Within r2SCAN, orthorhombic Ce2AlTaN5 in Cmc21 is found to have a nearest neighbours (Al–N) of 1.86 Å, a nearest neighbours (Ta–N) of 2.02 Å and a nearest neighbours (Ce–N) of 2.34 Å. tetragonal SrNb7O9 in P4/mmm was studied in r2SCAN, where its wavelength (dip in reflectance) equals 420 nm and its reflectance (dip in reflectance) equals 40 %. HfNbO4 in I41md was studied in HSE06, where its calculated least direct gap equals 1.53 eV. orthorhombic Au2In2Bi in Cmc21 was studied in r2SCAN, where its field gradient Vzz (Bi) equals 16.9 ×10²¹ V/m², its field gradient's asymmetry (Bi) equals 0.54, its quadrupole coupling size (Bi) equals 173 MHz and its highest NQR line (Bi) equals 28.1 MHz. Rb4KTl3I8 in R-3m was studied in r²SCAN+rVV10, where its field gradient Vzz (K) equals 0.23 ×10²¹ V/m², its field gradient's asymmetry (K) equals 0.00, its quadrupole coupling size (K) equals 0.341 MHz, its highest NQR line (K) equals 0.171 MHz, its field gradient Vzz (Tl) equals 1.03 ×10²¹ V/m² and its field gradient's asymmetry (Tl) equals 0.15. tetragonal Sc5Mg2Ni2Cu in P4/mbm was studied in r2SCAN, where its formation energy equals -0.26 eV per atom. Within r2SCAN, trigonal Rb3Be2PaO6 in P-3m1 is found to have an electrons per atom (filled shells, Rb 4p) of 5.9, a band centre from the valence band top (filled shells, Rb 4p) of -9.87 eV, an electrons per atom (filled shells, Pa 6d) of 1.7, a band centre from the valence band top (filled shells, Pa 6d) of -2.82 eV, an electrons per atom (filled shells, Pa 5f) of 1.5 and a band centre from the valence band top (filled shells, Pa 5f) of -1.67 eV. Within r²SCAN+rVV10, Cs3K3Te4Se2 in P-62m is found to have a quadrupole coupling size (K) of 0.635 MHz, a highest NQR line (K) of 0.320 MHz, a field gradient Vzz (Te) of 87.6 ×10²¹ V/m², a field gradient's asymmetry (Te) of 0.00, a field gradient Vzz (Se) of 60.7 ×10²¹ V/m² and a field gradient's asymmetry (Se) of 0.00.